| Compound | Space group | System | Method | Result |
|---|---|---|---|---|
| D022 VPd3 | I4/mmm | - | r²SCAN | density of electronic states g(E) within roughly 0.2 eV on either side of the Fermi level 0.812 states/eV per atom; average electron speed at the Fermi level 3.343 10⁵ m/s; spin polarization near the Fermi level 42.40 %; maximum atom-resolved spin moment 1.472 Bohr magnetons |
| ZrHfSe3Te | P3m1, #156 | ε_[1-100] = -2.25%, uniaxial | HSE06+D3(BJ) | density of electronic states g(E) within roughly 0.2 eV on either side of the Fermi level 0.131 states/eV per atom; E_strain 4.341 meV atom⁻¹; uniaxial normal stress (compression negative) -2.503 GPa |
| AlAgMg2 | P63/mmc, #194 | using the Mg2PdAl cell parameters | r²SCAN | density of electronic states g(E) within roughly 0.2 eV on either side of the Fermi level 0.253 states/eV per atom |
| Ga2AuPt3Mg4 | C2, #5 | +1% isotropic strain within the (001) plane | HSE12s | density of electronic states g(E) within roughly 0.2 eV on either side of the Fermi level 0.269 states/eV per atom; E_strain 1.730 meV atom⁻¹; average in-plane stress (σxx + σyy)/2 (tensile > 0) 1.640 GPa |
| VZr2CN | C2, #5 | - | r2SCAN+SOC | density of electronic states g(E) within roughly 0.2 eV on either side of the Fermi level 0.423 states/eV per atom |
| ZrSb2 (zirconium diantimonide) | I4/mcm, #140 | - | MS-B86bl | density of electronic states g(E) within roughly 0.2 eV on either side of the Fermi level 0.192 states/eV per atom |
| Ni2C | P-62m | - | HISS | density of electronic states g(E) within roughly 0.2 eV on either side of the Fermi level 0.230 states/eV per atom |
| Cu2AgZn | P4/mmm | on the lattice of Pd2AgZn | r2SCAN+rVV10 | density of electronic states g(E) within roughly 0.2 eV on either side of the Fermi level 0.296 states/eV per atom; average electron speed at the Fermi level 10.17 10⁵ m/s |